| compound | symmetry | theory | total magnetic moment per atom [μ_B/atom] |
|---|---|---|---|
| CaSbO2Br | P21/m | r²SCANh | 0.00 |
| CsF<sub>5</sub>Zn<sub>2</sub> | #109 | PBE | 0.00 |